amorphous InGaZnO4, O atom (bonded to 2 Ga and 1 Zn; 2.63 Å from the defect) at interstitial H (charge -1; as H on metal; nearest metals Zn at 1.6 Å, Zn at 1.7 Å, Zn at 3.0 Å, Ga at 3.1 Å and Zn at 3.2 Å)
functional: LAK on r²SCAN geometries
remark: such values missed their lab check; a learned potential made the glass; usually not the lowest form at this charge
oxygen-17 quadrupolar coupling C_Q: 5.45 MHz